We ran PBEsol on orthorhombic MoTi3CN3 in Amm2, orthorhombic ((001) biaxial strain, ε∥ = -3%, ε⊥ = 0) and found that its mean distance to the nearest neighbour is 2.035 Å, its shortest distance from Mo to its first shell of neighbours is 2.062 Å and its longest distance from Mo to its first shell of neighbours is 2.249 Å.

When monoclinic AlMgSe2I in P2/m, monoclinic (sheared by +1.8% between the [001] and [010] axes) is calculated with PBEsol, the mean distance to the nearest neighbour is 2.581 Å, the shortest distance from Al to its first shell of neighbours is 2.454 Å and the longest distance from Al to its first shell of neighbours is 2.492 Å.

We ran PBE on geikielite (TiMgO3) in R-3, rhombohedral ((0001) biaxial strain, ε∥ = +2%, ε⊥ = 0) and found that its mean distance to the nearest neighbour is 1.933 Å, its shortest distance from Ti to its first shell of neighbours is 1.890 Å and its longest distance from Ti to its first shell of neighbours is 1.890 Å.

We ran r2SCAN on tetragonal HfGeO4 in P-4m2, tetragonal (lattice parameters set to HfVO4 values) and found that its mean distance to the nearest neighbour is 1.945 Å and its mean distance from the Ge site to its 4 nearest neighbours is 1.920 Å.

We ran PBEsol on a 2D sheet of NbSe2 (lattice parameters set to MoSe2 values) and found that its mean distance to the nearest neighbour is 2.562 Å, its height between the outermost atoms is 3.466 Å and its mean distance from the Nb site to its 6 nearest neighbours is 2.562 Å.

When rhombohedral Sn2Si3Ge5 in R3m, rhombohedral (sheared by +4.5% between the [010] and [001] axes) is calculated with PBEsol, the mean distance to the nearest neighbour is 2.443 Å, the shortest distance from Ge to its first shell of neighbours is 2.394 Å and the longest distance from Ge to its first shell of neighbours is 2.642 Å.

When a 2D sheet of CuO is calculated with PBE, the mean distance to the nearest neighbour is 1.951 Å, the height between the outermost atoms is 0.520 Å, the lattice constant a is 3.867 Å and the mean distance from the Cu site to its 4 nearest neighbours is 1.951 Å.

We ran PBEsol on orthorhombic Ga2Zn3Au3 in Amm2, orthorhombic (lattice parameters set to Cd3Zn3Ga2 values) and found that its mean distance to the nearest neighbour is 2.744 Å and its mean distance from the Au site to its 12 nearest neighbours is 2.965 Å.